Computed values

DFT-r2SCAN run on 3C-SiC (F-43m) with V on 6.25% of the Si sites (3.0×10²¹ cm⁻³), periodic array of neutral dopants, at the undoped r2SCAN lattice, site symmetry -42m, no spin-orbit coupling (remark: not checked against measurements; another form is close in energy, and other methods may prefer it) finished: calculated mean energy of the majority-spin V d level in the gap above the valence band edge = 1.39 eV, calculated lower edge of the majority-spin in-gap V d band relative to the VBM = 1.29 eV, calculated top of the majority-spin-channel V d defect band in the gap, referenced to the VBM = 1.49 eV, filling fraction of the majority-spin V d state in the bandgap = 100 %, V weight of the majority-spin V d level in the band gap = 82 %